crystal & space group & method & result \\
\hline
HfCdNAs & #166 & PET-OMat-S (machine-learned potential) & c$_{11}$ 139.6 GPa; c$_{12}$ 102.7 GPa; c$_{13}$ 58.78 GPa; c$_{33}$ 135.8 GPa; c$_{44}$ -138.1 GPa \\
LaRu2SiGeN & I4mm & vdW-DF2 & DOS near E$_{F}$ (about ±0.4 eV) 0.451 states/eV per atom \\